Calculated properties

K₃Bi₃Te₂SSe₃ in Cm | rMS-RPBEl | formation energy -0.67 eV/atom
SrMgAuSiGe in C222₁ | HSE06 | density of states within about 0.4 eV of the Fermi level 0.201 states/eV per atom | shear modulus (Hill average) 44.80 GPa | Young's modulus (Hill average) 109.8 GPa | highest zone-centre vibration of the computed cell 356.4 cm⁻¹ | energy of mixing from SrMgAuSi2 and SrMgAuGe2 in the I-4m2 structure -0.449 meV/atom | Poisson's ratio (Hill average) 0.225